Simulation summary

r²SCAN (VASP) run on silicon [Fd3̄m], B on Si's site at the coherent twin boundary on (111), net charge -1 e (remark: not checked against measurements) finished: segregation energy at the site closest to the fault plane (negative = bound) = 0.053 eV, segregation energy at the lowest-energy site near the fault (negative = bound) = -0.002 eV
CCSD(T)//PBE0-D3(BJ) run on gas-phase reaction CoBr2 → CoBr + Br (remark: a large T1 diagnostic) finished: reaction enthalpy for bond cleavage at 298 K = 370.0 kJ mol⁻¹
CCSD(T)//ωB97X-D3(BJ) run on gaseous GaH2(NMe2), name: (dimethylamido)dihydridogallium (remark: not checked against measurements) finished: adiabatic ionization energy (AIE) = 8.02 eV
PBE0-D3(BJ)//ωB97X-D3(BJ) run on reaction BH(OH₂)(g) + e⁻ → BH⁺(g) + H₂O(g) + 2e⁻ (remark: not checked against measurements; a structure keeps a stray imaginary mode; the neutral has a lower form) finished: thermodynamic threshold energy at 0 K = 10.01 eV
DFT-HSE06 run on carbon [Fd3̄m], V_C-B_C, charge -1, spin 1, about C3v symmetry, nucleus: B with 3 C at 1.57 Å, part of the defect, 2.58 Å from the atom with the most spin (remark: in a test radical the isotropic part was over 25% off the all-electron value) finished: smallest-magnitude principal value of the ¹¹B hyperfine tensor = -9.92 MHz, principal ¹¹B hyperfine coupling constant with the second-largest absolute value = -9.92 MHz, boron-11 HFC principal value (largest in magnitude) = -15.9 MHz, part of the ¹¹B hyperfine constant a_iso due to core-electron spin polarization = 3.75 MHz
CCSD(T)//ωB97X-D3(BJ) run on cleavage of the SiHClBr–I bond in gas-phase SiHClBrI (remark: not checked against measurements) finished: energy required to break the bond at T = 0 K = 3.07 eV
optB88-vdW//rev-vdW-DF2 run on the reaction cyclo[CH(SiCl2)CHCHCHCH]* → cyclo[CH(SiCl)CHCHCHCH]* + Cl* on Si-terminated CoSi2(111) (remark: the same calculation in rev-vdW-DF2 missed its lab check) finished: intrinsic activation energy of the surface step, from the adsorbed reactant = 0.32 eV
DFT-PBEsol run on bcc iron [Im3̄m], Sb_Fe (remark: the same calculation in RPBE missed its lab check) finished: trace of the relaxation volume tensor = 9.0 Å3, formation energy sensitivity to equibiaxial tensile strain in the (110) plane, ∂E_form/∂ε = -156 meV/%, dE_f/dε (uniaxial stress ∥ [100], tensile ε > 0) = -38 meV/%
ωB97X-D3(BJ) run on the gas-phase oxidative addition RhCp + H2O → RhHCp(OH) finished: Rh Hirshfeld charge (product) = 0.34 e
PBE0-D3(BJ)//ωB97X-D3(BJ) run on gas-phase abstraction Pt(CH3)2(cod) + H → Pt(CH2)(CH3)(cod) + H2, cod: 1,5-cyclooctadiene (remark: the same calculation in ωB97M-V missed its lab check on transition metals' reaction enthalpies) finished: molar reaction enthalpy Δ_rH at T = 298 K = -24.8 kJ mol⁻¹
ωB97M-V/C-PCM//B3LYP-D4 run on SiGe oxide etching by aqueous HF plus H₃O⁺ (cluster Ge(OH)₃-OSiH₃, Ge-O bond broken), reactants plus 3 explicit H2O, preformed etchant complex conc. 1 M, associative mechanism (remark: this method missed its lab check; the change with temperature is unreliable) finished: log10 of the pseudo-first-order Eyring rate constant per bond in s⁻¹ at 80 °C and 1 mol/L preassociated etchant = 4.5
rev-vdW-DF2 run on Al/Sc-terminated Al₃Sc(111) with adsorbed C₂H₆ (remark: this method missed its lab check) finished: chemisorption or physisorption energy (negative if bound) = -0.30 eV, E_form using CH₄ gas and H₂ gas as references = 0.41 eV
LAK + Boltzmann transport with a constant mean free path run on CsAgCl3 [I4/mmm], r2SCAN structure (remark: not checked against measurements; without dispersion, so weakly bound layers or chains may lie too far apart) finished: Δρ_⊥/ρ_0 (orbital, averaged over three axes, Bλ = 100 T·nm) = 1.5 %, Δρ_⊥/ρ_0 (orbital, averaged over three axes, Bλ = 1000 T·nm) = 53 %, longitudinal orbital magnetoresistance Δρ/ρ at Bℓ = 100 T nm, averaged over three axes = 0.34 %, longitudinal orbital magnetoresistance Δρ/ρ at Bℓ = 1000 T nm, averaged over three axes = 6.5 %
r²SCAN on r²SCAN+rVV10 geometries run on Zr(Hf) substitutional point defect at the 180° domain wall with (110) wall plane in FE orthorhombic Pca2_1 Hf₀.₅Zr₀.₅O₂, with the tetragonal pattern reversed and the polar layers in register, cations ordered in planes that alternate along c, charge 0, defect at (0.5, 0.5, 0) of the non-polar parent's cell, one defect per 74 Å² of wall (remark: not checked against measurements) finished: defect–domain-wall binding energy (positive = attractive) = 0.025 eV, energy difference between the two domains (absolute value) = 0.001 eV
CCSD(T) with measured sublimation enthalpies run on net ALD reaction RuCl₄(g) + 4/3 SiH₃CH₃(g) → Ru(s) + 2 H₂(g) + 4/3 SiCl₃CH₃(g) finished: ΔH_r at 298 K = -6.43 eV
DFT-HSE06 run on H adatom on free-standing monolayer phosphorene (remark: such values missed their lab check) finished: (0/+) level relative to the valence band maximum = 0.72 eV, (0/+) level's depth below the conduction band minimum = 0.88 eV, vacuum-aligned ε(+1/0) = -4.74 eV, (-/0) level relative to the valence band maximum = 1.42 eV, (-/0) level's depth below the conduction band minimum = 0.17 eV, vacuum-aligned ε(0/-1) = -4.04 eV